DFT results

| formula | system | theory | remark | adsorption energy (negative if bound) [eV] |
|---|---|---|---|---|
| CoCp(CO)2 adsorbed on W(110), with half a layer of O in threefold hollows (2×1) | associative (non-dissociative) adsorption at 0.88 nm⁻² | r2SCAN+rVV10 | not checked against measurements; at best metastable, as a reacted form is lower in r2SCAN+rVV10 | -2.05 |
| Si2H6 on fluorinated β-Ga2O3(010) (2.9 terminal F and 8.7 bridging F per nm²) | associative (non-dissociative) adsorption at 0.73 nm⁻² | ωB97M-V//r2SCAN+rVV10 | not checked against measurements; the surface is metastable, as it has a lower form; at best metastable, as a reacted form is lower in r2SCAN+rVV10 | -0.88 |